First-principles data

Ni5SiB (Cc) by r²SCAN → density 7.78 g/cm³, energy above competing phases 70 meV/atom, cohesive energy 5.18 eV/atom, states at Fermi level 0.46 per eV per atom